DFT results

| crystal | case | functional | remark | result |
|---|---|---|---|---|
| bare (111) face of copper | reaction SiMe2(C2H4CF3)(NMe2) → C7H15F3NSi* + H* (by C-H scission; SiMe2(C2H4CF3)(NMe2) = (dimethylamino)dimethyl(3,3,3-trifluoropropyl)silane), A = 0.88 nm², P = 10 Pa | transition-state theory on r2SCAN+rVV10 | this method missed its lab check on sticking probabilities; crowded by its periodic images | Arrhenius activation energy referenced to the adsorbed state at 250 °C 0.89 eV; log10 of the prefactor of the reaction from the adsorbed state in s⁻¹ at 250 °C 13.4; log10 of the first-order rate constant for reaction of the adsorbed species, in s⁻¹, at 250 °C 4.8; log10 of the reverse rate constant in s⁻¹ at 250 °C 10.4; lg of the reactive collision probability at the surface at 250 °C -4.2 |
| bare (0001) face of ruthenium | reaction HfCl4 → HfCl3* + Cl* at a full inhibitor layer of hexafluoroacetylacetone (enol) (bound by Hhfac → C5HO2F6* + ½ H2; 2.5 per nm²), A = 1.57 nm², P = 10 Pa | transition-state theory on rev-vdW-DF2//r2SCAN+rVV10 | not checked against measurements; from a constrained structure, not a true saddle; the inhibitors move aside, over an unknown barrier; the top may be a constrained point on the way into the layer; with estimated vibrations | Arrhenius activation energy referenced to the adsorbed state at 250 °C 0.69 eV; log10 of the first-order rate constant for reaction of the adsorbed species, in s⁻¹, at 250 °C 5.4; log10 of the reverse rate constant in s⁻¹ at 250 °C 6.1; log10 of the forward turnover frequency in s⁻¹ at 250 °C, neglecting the reverse reaction -5.1 |
| methylated a-SiO2 slab modeling SiOCH, bearing 2.8 Si-CH3 groups and 1.4 OH groups per nm² | reaction O-[C3H9Si]* + AlCl3 → O-AlCl2* + [C3H9Si]Cl at a full inhibitor layer of (dimethylamino)trimethylsilane (bound by SiMe3(NMe2) + H* → SiC3H9* + C2H7N; 0.7 per nm²), A = 1.45 nm², P = 10 Pa | transition-state theory on HSE06-D3(BJ)//r2SCAN+rVV10 | not checked against measurements; one patch of a glass that a learned potential made; the slab may have a lower form; with estimated vibrations | Arrhenius activation energy referenced to the adsorbed state at 250 °C 1.41 eV; log10 of the first-order rate constant for reaction of the adsorbed species, in s⁻¹, at 250 °C -0.6; log10 of the reverse rate constant in s⁻¹ at 250 °C 0.5; Arrhenius activation energy for desorption of the gaseous product at 250 °C 1.12 eV; log10(k_des/s⁻¹) of the gaseous product at 250 °C 8.5; lg of the reactive collision probability at the surface at 250 °C -7.2 |
| H-passivated Si(100)-2×1 with each dimer atom bonded to one H | reaction Si-H* + Ru(cymene)(chd) → Si-Ru(cymene)(chd·H)* (Ru(cymene)(chd) = (1,3-cyclohexadiene)(p-cymene)ruthenium), A = 1.18 nm², P = 10 Pa | transition-state theory on optB88-vdW//r2SCAN+rVV10 | r2SCAN+rVV10 missed its lab check on sticking probabilities; a lower path may exist; crowded by its periodic images; the saddle covers only part of the step; with estimated vibrations | Arrhenius activation energy referenced to the adsorbed state at 250 °C 1.38 eV; log10 of the first-order rate constant for reaction of the adsorbed species, in s⁻¹, at 250 °C 0.1; log10 of the forward turnover frequency in s⁻¹ at 250 °C, neglecting the reverse reaction -5.2 |
| amorphous HfO2 film surface with an areal OH density of 6.7/nm² | reaction [C2H3O2]* + Hf(OtBu)4 → OtBu* + [C2H3O2]Hf(OtBu)3* (Hf(OtBu)4 = tetrakis(tert-butoxo)hafnium) at a full inhibitor layer of acetic acid (bound by AcOH + OH* → C2H3O2* + H2O; 6.7 per nm²), A = 1.19 nm², P = 10 Pa | transition-state theory on HSE06-D3(BJ)//r2SCAN+rVV10 | not checked against measurements; crowded by its periodic images; from a constrained structure, not a true saddle; one patch of a glass that a learned potential made; other bonds change too; with estimated vibrations | Arrhenius activation energy referenced to the adsorbed state at 250 °C 2.37 eV; log10 of the first-order rate constant for reaction of the adsorbed species, in s⁻¹, at 250 °C -9.7; log10 of the forward turnover frequency in s⁻¹ at 250 °C, neglecting the reverse reaction -18.7 |
| bare W(110) | reaction Hf(NMe2)4 → C8H23HfN4* + H* (by C-H scission; Hf(NMe2)4 = tetrakis(dimethylamido)hafnium) at a full inhibitor layer of C6H6 (bound by C6H6 → C6H5* + ½ H2; 2.7 per nm²), less one molecule per cell,, 1.48 nm² cell, gas at 10 Pa | transition-state theory on r2SCAN+rVV10 | not checked against measurements; with estimated vibrations | Arrhenius activation energy referenced to the adsorbed state at 250 °C 0.62 eV; log10 of the prefactor of the reaction from the adsorbed state in s⁻¹ at 250 °C 13.1; log10 of the first-order rate constant for reaction of the adsorbed species, in s⁻¹, at 250 °C 7.1; log10 of the reverse rate constant in s⁻¹ at 250 °C 0.4; lg of the reactive collision probability at the surface at 250 °C -3.1 |
| amorphous Al2O3 film surface with an areal OH density of 7.2/nm² | reaction [C2F3O2]* + Mo(CO)6 → [C2F3O2]Mo(CO)5* + CO at a full inhibitor layer of CF3COOH (bound by CF3COOH + OH* → C2O2F3* + H2O; 3.6 per nm²), less one molecule per cell,, A = 1.11 nm², P = 10 Pa | transition-state theory on optB88-vdW//r2SCAN+rVV10 | not checked against measurements; one patch of a glass that a learned potential made; the slab has a lower form; with estimated vibrations | Arrhenius activation energy referenced to the adsorbed state at 250 °C 1.53 eV; log10 of the first-order rate constant for reaction of the adsorbed species, in s⁻¹, at 250 °C -1.7; log10 of the reverse rate constant in s⁻¹ at 250 °C 11.1; log10(k_des/s⁻¹) of the gaseous product at 250 °C 12.9; lg of the reactive collision probability at the surface at 250 °C -7.7 |
| beta-Si3N4 (0001) with 6.0 OH and 6.0 NH groups per nm² | reaction O-H* + Ru(EtCp)(dmpd) → O-Ru(EtCp)* + Hdmpd (Ru(EtCp)(dmpd) = (2,4-dimethylpentadienyl)(ethylcyclopentadienyl)ruthenium), A = 1.50 nm², P = 10 Pa | transition-state theory on HSE06-D3(BJ)//r2SCAN+rVV10 | r2SCAN+rVV10 missed its lab check on sticking probabilities; the slab has a lower form | Arrhenius activation energy referenced to the adsorbed state at 250 °C 1.18 eV; log10 of the first-order rate constant for reaction of the adsorbed species, in s⁻¹, at 250 °C 1.2; log10 of the reverse rate constant in s⁻¹ at 250 °C 9.7; lg of the reactive collision probability at the surface at 250 °C -9.5 |